Simulation summary

* TiSe (space group #187): GGA-PBEsol elastic stiffness constant C$_{13}$ 90.33 GPa, elastic stiffness constant C$_{33}$ 286.6 GPa, elastic stiffness constant C$_{44}$ 135.6 GPa, Poisson's ratio (Voigt–Reuss–Hill average) 0.216, longitudinal wave velocity of the polycrystalline aggregate 6.270 km s⁻¹, polycrystalline transverse sound velocity 3.772 km s⁻¹
* β-O (space group #166), +1% isotropic strain within the (0001) plane: HSEsol maximum local spin moment 0.830 Bohr magnetons
* ordered CsSrP$_{0.5}$As$_{0.5}$ (space group #99): B1WC theoretical bandgap 1.97 eV
* SrCuCl$_{4}$ (space group #140): r2SCAN meta-GGA crystal density 3.246 g/cc, avg. NN distance r$_{NN}$ 2.404 Å, lattice parameter a 6.887 Å, c-axis length 12.64 Å, mean first-shell distance ⟨R⟩ for the Cl site 2.284 Å
* Co$_{3}$PdNi$_{4}$ (space group #8): HSE06 hybrid DFT N(E) within ~0.2 eV of E$_{F}$ 0.235 states/eV per atom, spin polarization ratio near the Fermi energy -17.92 %, maximum local spin moment 2.201 Bohr magnetons
* ordered Mg$_{0.8}$Hg$_{0.2}$S$_{0.4}$Te$_{0.6}$ (space group #8): MACE-MPA-0 (machine-learned potential) G$_{Hill}$ 15.22 GPa, isotropic Young's modulus in the Voigt–Reuss–Hill (VRH) scheme 40.47 GPa, Poisson's ratio (Voigt–Reuss–Hill average) 0.329, longitudinal wave velocity of the polycrystalline aggregate 3.836 km s⁻¹, polycrystalline transverse sound velocity 1.936 km s⁻¹, Debye temperature Θ$_{D}$ from the average sound velocity 207.0 K
* MnAuPd (space group I4mm): rSCAN (remark: not the ground state) theoretical bandgap 0.00 eV
* ordered Mg$_{0.2}$Zn$_{0.8}$Se$_{0.2}$Te$_{0.8}$ (space group #160): GW (G₀W₀@r²SCAN) theoretical bandgap 1.89 eV
* PoCl$_{2}$ (space group #123), initial space group P4/mmm: GGA-PBEsol elastic stiffness constant C$_{44}$ -6.33 GPa
* Ru$_{5}$Mo$_{3}$ (space group #123): SevenNet-l3i5 (machine-learned potential) average volume per atom 14.7 Å3/atom
* Ti4W5 (space group P-3m1), -2% biaxial strain in the (10-10) plane: HSE06 hybrid DFT average volume per atom 15.7 Å3/atom
* HfS$_{2}$ (space group #205): PET-MAD-S 1.6 (machine-learned potential) (remark: doubtful: it includes the strain energy of another functional's geometry) E$_{f}$ -1.58 eV per atom